- trigonal Rh$_{7}$Ir$_{2}$ in #164: vdW-DF-cx magnetic moment 0.00 μB/atom
- tetragonal AgMg$_{2}$InTe$_{4}$ in #121: r2SCAN+rVV10 ΔE$_{f}$ -0.67 eV per atom
- hexagonal Hf$_{2}$ZrN (20-23) in #194: r²SCAN surface formation energy 1.97 J/m²
- Li2Ni2GaAlO6 in C2: r2SCAN+U magnetic moment 0.00 μB/atom
- monoclinic Zn$_{2}$NiSeO$_{6}$ (201) in #15: r2SCAN+U surface formation energy 1.03 J/m²
- orthorhombic MgFeGaO$_{4}$ in #74: r2SCAN+U bulk modulus B$_{0}$ 179 GPa
- cubic Zn$_{2}$Ge$_{3}$O$_{8}$ in #212: r2SCAN0 (remark: without LO-TO splitting) highest Γ-point phonon frequency 812 1/cm
- orthorhombic NaHgIn$_{4}$ in #65: r²SCAN magnetic moment 0.00 μB/atom
- monoclinic Li$_{11}$TiP$_{5}$ in #8: HSE calculated electronic band gap 1.25 eV
- orthorhombic MgHgCd$_{2}$S$_{4}$ in #31: r2SCAN+rVV10 ρ$_{calc}$ 4.90 g/cm³, E$_{hull}$ (compound itself excluded from the hull) 27 meV/atom, cohesive energy per atom 3.04 eV per atom
- monoclinic Y$_{2}$ZrO$_{5}$ in #15: HSE calculated electronic band gap 4.87 eV
- monoclinic Rb$_{2}$WO$_{4}$ (100) in #12: r2SCAN+rVV10 surface formation energy 0.32 J/m²
- orthorhombic Gd$_{2}$ICl$_{5}$ in #38, temperature: 300: Boltzmann equation in the hybrid HSE06+D3 HSE06 mean relative line width of the phonon modes at 300 K from the Peierls-Boltzmann equation 3.07 %, relative weight of the Wigner coherence term in κ$_{lat}$ at 300 K (BTE with the HSE06 hybrid functional) 7.75 %
- orthorhombic Ti$_{3}$N$_{2}$ in #71: r²SCAN magnetic moment 0.00 μB/atom
- Al2Se2S in Cc: HSE calculated E$_{g}$ (direct) 3.68 eV
- tetragonal In$_{2}$AlP$_{3}$ in #119: r²SCAN shear modulus of elasticity 39 GPa, tensile modulus 100 GPa